Simulation summary

Within rev-vdW-DF2, CH$_{3}$CH$_{2}$OH(ad) → CH$_{3}$CH$_{2}$O(ad) + H(ad) on EtCp/Mo(110) (EtCp precoverage 2.3 × 10¹⁴ cm⁻²) (cell cross-section 1.75 nm^2) (remark: this method missed its lab check on clean surfaces' barriers) is found to have an activation barrier from the adsorbed reactant of 0.16 eV and a reverse activation barrier from the separately adsorbed products of 1.91 eV.
N substituting for S neighboring Ta substituting for W (N$_{S}$–Ta$_{W}$) in 2H-WS$_{2}$ (P6$_{3}$/mmc, no. 194) (2H polytype, at the measured lattice, charge 0, atom: N with 2 W at 2.00 Å and 1 Ta at 2.03 Å, part of the defect) was studied in r²SCAN, where its Bader charge of N (ground state) equals -1.24 e.
the surface reaction Ti(cyclo[CCHCHCHCHCH])(ads) → Ti(ads) + cyclo[CCHCHCHCHCH](ads) on Ti$_{5}$Si$_{3}$(0001) (Si/Ti termination) was studied in harmonic transition-state theory on optB88-vdW//rev-vdW-DF2 (remark: the same calculation in rev-vdW-DF2 missed its lab check on barriers; the program warned about an electronic state; no saddle, and the path may rise further), where its log10 of the forward rate constant in s⁻¹ (200 °C) equals 3.6, its log10 of the forward rate constant in s⁻¹ (300 °C) equals 5.4, its log10 of the forward rate constant in s⁻¹ (400 °C) equals 6.6 and its log10 of the backward rate constant in s⁻¹ (300 °C, per site at unit coverages) equals 8.5.
Within transition-state theory on r2SCAN+rVV10, a single In adatom on clean Ge(100)-p(2×2) with buckled dimers (remark: this method missed its lab check on barriers; may depend on the cell and k-mesh) is found to have a rate per path of hopping in the second easiest direction (25 °C) of 2e+08 s⁻¹, a rate per path of hopping in the second easiest direction (100 °C) of 1.3e+09 s⁻¹, a rate per path of hopping in the second easiest direction (250 °C) of 1.1e+10 s⁻¹ and a rate per path of hopping in the second easiest direction (400 °C) of 3.8e+10 s⁻¹.
Within r2SCAN + one-dimensional multiphonon theory with HSE06 coupling, C substituting for N neighboring a N vacancy (C$_{N}$–V$_{N}$) in β-Si$_{3}$N$_{4}$ (on N bonded to 3 Si at 1.74 Å on average and N bonded to 3 Si at 1.74 Å on average, magnetization 1 μB per cell at charge -1 and 0 μB per cell at charge -2, not the lowest-energy form at charge -1) (remark: the pair isn't bound at some charges; depends on where the coupling is taken; such values missed their lab check badly, and real capture can be far faster) is found to have a direct multiphonon capture cross-section at 300 K (electron capture at charge -1) of 1.7e-20 cm².
Within r²SCAN, Na on Zn's site next to interstitial H in zinc-blende ZnS (F-43m) (in its lowest form at each charge) (remark: the pair may not be bound; not checked against measurements) is found to have a lowest principal value of the elastic dipole (positive if it expands the crystal) (charge -2, Fermi level at the valence band top) of 7.0 eV, a middle principal value of the elastic dipole (positive if it expands the crystal) (charge -2, Fermi level at the valence band top) of 7.1 eV and a highest principal value of the elastic dipole (positive if it expands the crystal) (charge -2, Fermi level at the valence band top) of 9.3 eV.
Substitutional Au neighboring an interstitial Li atom (Au$_{Si}$–Li$_{i}$) in Si (charge +1, spin 3/2, about C3v symmetry, nucleus: Si with 4 Si at 2.36 Å, 5.96 Å from the atom with the most spin, mean of 6 alike) was studied in HSE (remark: the ground state is unsure; the isotropic part lacks core polarization), where its isotropic ²⁹Si hyperfine coupling a equals -5.79 MHz and its axial ²⁹Si hyperfine coupling b (A∥ = a + 2b) equals -1.55 MHz.
CF3CHO adsorbed on Ir(100) was studied in r2SCAN+rVV10//rev-vdW-DF2 (remark: the same calculation in rev-vdW-DF2 missed its lab check on binding energies), where its harmonic free energy of adsorption at 10 Pa (200 °C) equals -0.47 eV, its harmonic free energy of adsorption at 10 Pa (300 °C) equals -0.18 eV and its harmonic free energy of adsorption at 10 Pa (400 °C) equals 0.11 eV.
C substituting for O neighboring F substituting for O (C$_{O}$–F$_{O}$) in ZrHfO$_{4}$ (Pc, no. 7) (polar orthorhombic phase, Hf and Zr in alternate (001) planes, charge -2, spin 1/2, on the O site with 1 Hf and 2 Zr at a mean 2.11 Å and the O site with 2 Hf and 2 Zr at a mean 2.19 Å, about C1 symmetry, nucleus: Zr with 7 O at 2.08 to 2.22 Å, 3.31 Å from the atom with the most spin) was studied in HSE, where its net spin on the atom (in its Voronoi cell) equals 0.117 electrons, its net s spin on the atom (in its PAW sphere) equals 0.007 electrons and its net d spin on the atom (in its PAW sphere) equals 0.085 electrons.
an unsupported (001) nanosheet comprising 6 cationic layers of m-ZrO$_{2}$ (P21/c) (2×1 supercell, non-passivated, 2 In_Zr and 1 V_O in each 54 Å² cell, dopants placed in the outermost cation layer) was studied in LDA on r2SCAN+rVV10 geometries (remark: the same calculation in r2SCAN+rVV10 missed its lab check; the doped film is only metastable with the dopants in the middle), where its segregation energy from the film's middle (negative if favorable) equals -0.796 eV per In.
Within r2SCAN+rVV10, the reaction As-Se + HF → As-F + H-Se of one molecule with one As-Se bond in amorphous As2Se3 (at one 2.43 Å bond picked for a low product, with the attacked As bonded to 3 Se, and the leaving Se to 2 As at an angle of 88° to the bond, at the transition state) (remark: a learned potential made the glass; other bonds change too; the highest of 3 saddles) is found to have a Bader charge of the attacked As of 0.60 e, a Bader charge of the leaving Se of -0.18 e, a Bader charge of the molecule's F of -0.74 e and a Bader charge of the transferred H of 0.17 e.
Within r2SCAN+rVV10 on rescaled PBEsol geometries, a kink in the B step (close-packed, with a triangular microfacet) on the (111) surface of Co (Fm-3m) (unreconstructed, from the vicinal (13 15 7) surface with kinks 8.6 Å apart and terraces 7.1 Å wide) (remark: this method missed its lab check) is found to have a kink formation energy of 156 meV, a mean distance between thermal kinks (estimated at 25 °C for independent kinks) of 53 nm, a mean distance between thermal kinks (estimated at 200 °C for independent kinks) of 5.9 nm and a mean distance between thermal kinks (estimated at 400 °C for independent kinks) of 2.0 nm.
Fluorine trapped by the tantalum vacancy in TaB$_{2}$ (P6/mmm, no. 191) was studied in PBEsol on rescaled r2SCAN geometries (remark: not checked against measurements; the real crystal is probably full of vacancies, unlike this ideal one), where its log10 of the vacancies per host atom needed to trap half of the F (100 °C) equals -52.9, its log10 of the vacancies per host atom needed to trap half of the F (400 °C) equals -29.7 and its log10 of the vacancies per host atom needed to trap half of the F (800 °C) equals -19.0.
Within PBE0-D3(BJ)/SMD//B3LYP-D4, the aqueous cleavage of the Si-N bond of SiF2-NH in the ring SiF2NH(SiH2NH)3 (a cluster model of silicon nitride) by H3PO4 (3 further explicit waters, etchant at 1 mol/L, associative path) (remark: this method missed its lab check) is found to have a Gibbs energy of the reactant complex relative to the separated reactants (25 °C) of 16.5 kJ/mol, a Gibbs energy of the first transition state relative to the separated reactants (Si-O forms and H transfer, 25 °C) of 47.3 kJ/mol, a Gibbs energy of the first intermediate relative to the separated reactants (adduct, 25 °C) of -9.3 kJ/mol, a Gibbs energy of the second intermediate relative to the separated reactants (adduct, 25 °C) of -6.6 kJ/mol, a Gibbs energy of the second transition state relative to the separated reactants (Si-N breaks, 25 °C) of 24.1 kJ/mol and a Gibbs energy of the product complex relative to the separated reactants (25 °C) of -38.7 kJ/mol.
An ordered monolayer of the carboxylic acid C13H10O2 (R-COOH → RCOO* + ½ H2, R = biphenyl-4-yl) on clean Ni(111) (3.85 molecules per square nanometre, with 2 in the computational cell) was studied in optB88-vdW on rev-vdW-DF2 geometries (remark: not checked against measurements; uncertain by about 0.2 μB), where its change in the ferromagnetic slab's spin moment on coating equals 0.1 μB per molecule.
Within r²SCAN, Fe substituting for Ta at the unstable stacking fault for 1/2[1$\bar{1}$1] slip on (110) in Ta (Im$\bar{3}$m, no. 229) is found to have a Bader charge of Fe (on the site nearest the fault plane) of -0.70 e, a distance from Fe to its nearest atom (on the site nearest the fault plane) of 2.667 Å, a Bader charge of Fe (far from the fault) of -0.72 e, a distance from Fe to its nearest atom (far from the fault) of 2.779 Å and a relaxation volume (far from the fault) of -6.9 Å³.
An O atom (bonded to 1 In and 2 Ga; 2.97 Å from the defect) at an O vacancy (charge 0; the missing O was bonded to 1 In and 2 Ga; nearest metals Ga at 1.5 Å, Ga at 1.7 Å, In at 2.2 Å, Ga at 3.5 Å and Ga at 3.6 Å) in non-crystalline In-Ga oxide of metal composition In:Ga = 1:5 was studied in LAK on r2SCAN geometries (remark: such values missed their lab check; a learned potential made the glass), where its quadrupole coupling C_Q of ¹⁷O equals 4.63 MHz.
Within r²SCAN, BP (F-43m) with Sn on 6.25% of the B sites (2.7×10²¹ cm⁻³) (periodic array of neutral dopants, at the undoped r2SCAN lattice, no spin-orbit coupling) (remark: not checked against measurements) is found to have a dopant scattering potential for electrons (rms matrix element times cell volume, between states 1.39 Å⁻¹ apart and 0.10 eV from the band edge) of 94 eV Å³.
Sb$_{i}$ migration in W$_{2}$C (P$\bar{3}$1m, no. 162) was studied in PBEsol on r2SCAN geometries (remark: not checked against measurements; a lower, disordered structure isn't counted), where its migration barrier (within the (001) plane) equals 0.95 eV, its upper bound on the migration barrier (in all three dimensions) equals 3.15 eV and its solution energy at the highest saddle (against bulk Sb) equals 9.17 eV.
the gas-phase oxidative addition Rh(EtCp)(CO) + SiH2Cl2 → RhH(SiHCl2)(EtCp)(CO) was studied in r2SCAN-D4//ωB97X-D3(BJ) (remark: the same calculation in ωB97M-V missed its lab check on transition metals' reaction enthalpies), where its reaction enthalpy at 298 K equals -245.6 kJ/mol.
Within TASK on r2SCAN geometries, Sb-substituted In$_{2}$O$_{3}$ (Ia-3, 1.56% of In atoms replaced, dopant density 4.8×10²⁰ cm⁻³) (uncharged dopants in a regular array, each next to 6 oxygen atoms, r2SCAN lattice as before doping, SOC ignored) (remark: the same calculation in HSE06 missed its lab check; the Fermi level is uncertain) is found to have a Fermi level above the valence band edge of 3.611 eV and a rise of the absorption edge of 0.963 eV.
the reactant complex of the gas-phase abstraction Cu(Me-amd) + OH → Cu(CH3NC(CH2)NCH3) + H2O (doublet; Me-amd: N,N'-dimethylacetamidinate) was studied in PW6B95-D3(BJ)//ωB97X-D3(BJ) (remark: not checked against measurements), where its enthalpy at 298 K relative to the separated reactants equals -284.6 kJ/mol.
Within r2SCAN+rVV10, a lone HF molecule on free-standing monolayer h-BN with a 13-atom three-ring hole centred on one B, each of its 9 rim atoms carrying one H (remark: r2SCAN+rVV10 missed its lab check on the few such cases measured; only a gas that has settled in a well meets a barrier) is found to have an energy relative to the free gas (at the transition state for passing through) of -0.18 eV.
the elementary step SiH$_{4}$* → SiH$_{3}$* + H* on CoSi(100) (Co/Si termination, CO precoverage 3.4 nm⁻²) (cell cross-section 1.17 nm^2) was studied in harmonic transition-state theory on r2SCAN+rVV10//rev-vdW-DF2 (remark: the same calculation in rev-vdW-DF2 missed its lab check on clean surfaces' barriers; it may split as it lands; the slab's lower magnetic state isn't used), where its log10 of the forward rate constant in s⁻¹ (200 °C) equals 11.1, its log10 of the forward rate constant in s⁻¹ (300 °C) equals 11.5 and its log10 of the forward rate constant in s⁻¹ (400 °C) equals 11.8.